First-principles data

We ran RPBE + a Boltzmann size-effect model on Cu2La (No. 191) (grain-boundary-free, perfectly rough surfaces (p = 0), orientationally averaged) (remark: not checked against measurements; its bulk resistivity comes from a calculation that missed its lab check) and found that its square-wire resistivity at 295 K and 5 nm linewidth is 44.9 μΩ-cm, its square-wire resistivity at 295 K and 10 nm linewidth is 32.1 μΩ-cm, its square-wire resistivity at 295 K and 20 nm linewidth is 25.7 μΩ-cm and its square-wire resistivity at 295 K and 50 nm linewidth is 22.2 μΩ-cm.